Computed values

Co₃LaMn₂ in P6/mmm, No. 191 by WC => average DOS within approximately ±0.2 eV of the Fermi level 1.107 states/eV per atom, spin polarization near the Fermi level 14.10 %, largest on-site spin moment 2.486 μ_B
YSb (yttrium monoantimonide) in Fm-3m, No. 225, using the ScSb cell parameters by r2SCAN => average DOS within approximately ±0.2 eV of the Fermi level 0.123 states/eV per atom